Calculated properties

DFT-r2SCAN run on DyCuZnSi2 [I-4m2] finished: resistivity at 300 K of a square wire 8 nm wide in r2SCAN = 52.8 μΩ cm
DFT-r2SCAN run on Li₃Ni₇TiO₁₁ [P1] finished: largest atomic moment = 1.60 μB, lead of parallel spins over the best other order = -76 meV per magnetic atom
r2SCAN+U with the gap of HSE06, with independent particles run on Li₁₆Hf₈WMo₇O₄₈ [P1] finished: film's extinction coefficient k at 248 nm = 1.50, film's refractive index n at 248 nm = 2.66
r2SCAN+rVV10 run on Hg2Si3S8 [P-4] finished: magnetic moment = 0.00 μB per atom
DFT-HSE06 run on Si8Sb6As8Te9 [P312] finished: calculated band gap = 0.94 eV
DFT-r2SCAN run on Sn₇Te₃S₁₀Cl₈ [P1] finished: electronic permittivity = 6.05
G0W0 with spin-orbit coupling run on In2Te3Se2 [C2/m] finished: calculated band gap = 1.68 eV
DFT-r2SCAN run on BiGaO₃ [Pc] (remark: without LO-TO splitting) finished: highest zone-center phonon = 718 cm⁻¹
r2SCAN+rVV10 run on Ba₄Pt [R3̄m] finished: magnetic moment = 0.01 μB per atom
PBEsol, with HSE06's band energies run on chalcopyrite CuGaTe2 [I-42d], carriers: holes finished: hole mobility from full matrix elements, along the best axis = 550 cm²/(V s), hole mobility in the basal plane, where the crystal is tetragonal, trigonal or hexagonal = 510 cm²/(V s), hole mobility along c, where the crystal is tetragonal, trigonal or hexagonal = 550 cm²/(V s), weighted hole mobility = 130 cm²/(V s), momentum relaxation time of holes = 120 fs, size of the Seebeck coefficient with 10¹⁸ holes per cm³, by that model = 380 μV/K
DFT-r2SCAN run on MgBeSi₂P₄ [I4̄] finished: bulk modulus = 88 GPa
r2SCAN+U run on MnSc2GeO6 [R3], temperature: 300 finished: share of the heat-carrying phonons' scattering that is by four-phonon collisions at 300 K by the Boltzmann equation in r2SCAN+U = 4.5 %, free path beyond which half of the heat is carried at 300 K by the Boltzmann equation in r2SCAN+U = 57.3 nm
r2SCAN+U run on MgVO2 [R-3m] finished: bulk modulus = 174 GPa
DFT-r2SCAN run on SrRh₂Al₄Si₂ [P4/mmm] finished: shear modulus = 71 GPa, Young's modulus = 174 GPa
DFT-r2SCAN run on Hf7C5Cl4 [P-3m1] finished: ratio of the second-greatest to the greatest of the three principal plasma energies = 1, share of sunlight that a flat surface absorbs = 55 %, transmittance of daylight through a film 200 nm thick = 0.00 %, plasmonic quality −ε1/ε2 at 555 nm = 0.00, reflectance at 555 nm = 26 %, contrast of the reflectance between polarisations at 555 nm = 25 points
DFT-r2SCAN run on cobalt(II) telluride [P4/nmm] finished: volume = 23.1 Å³ per atom
phonons alone in r2SCAN, at 300 K run on AlB2-type ZrB2 [P6/mmm], spin-orbit: if heavy finished: phonon-limited resistivity at 300 K = 5.16 μΩ cm, mean free path of electrons at 300 K in r2SCAN, with any correction for spin-orbit coupling = 47.2 nm; vs observed: resistivity = 9 μΩ cm
DFT-HSE06 run on Cs2BiTe2I [P-3m1] finished: calculated band gap = 1.53 eV
DFT-PBEsol run on Fr₂SiO₃(312̄) surface [C2/m] (remark: perhaps lowered by a distortion) finished: surface energy = 0.26 J/m²
Boltzmann transport at a constant relaxation time (r2SCAN's bands fitted to HSE06's, with spin-orbit coupling) run on tetraphosphorus triselenide [R3m], temperature: 600, bands: hse06, doping: 21 finished: Seebeck coefficient with 10²¹ electrons per cm³ at 600 K from the bands alone = -61 μV/K, conductivity mass with 10²¹ electrons per cm³ at 600 K = 1.22 mₑ, complexity factor with 10²¹ electrons per cm³ at 600 K = 0.8, peak power factor with electrons at 600 K for 10 fs = 12.6 μW/(cm K²), peak power factor with electrons at 600 K for 10 fs along the best axis = 13.9 μW/(cm K²), ratio of the best axis's peak power factor with electrons at 600 K to the worst axis's at that doping = 1.4
Meep, on r2SCAN with the gap of HSE06 run on Sc₄TaV₃Ir₈Sb₈ [P4̄] finished: wire-grid extinction ratio at 365 nm = 55.3 dB, wire-grid transmittance at 365 nm = 58 %
DFT-r2SCAN run on Bi4Ti3O12 [Aea2], (131) surface finished: surface energy = 0.93 J/m²
DFT-r2SCAN run on Zr₈Re [P6̄m2] finished: volume = 21.9 Å³ per atom
a photodiode's simulation (drift-diffusion, with HSE06's gap and carriers and r2SCAN's spectrum) run on KZnInAs₂ [Pnma], wavelength: 940, thickness: 600, diameter: 5, bias: 1.2, gap: HSE06, bands: hse06 finished: photodiode bandwidth = 41.50 GHz, quantum efficiency at 940 nm = 77 %, bandwidth-efficiency product = 31.96 GHz, saturation current density = 16814.0 A/cm²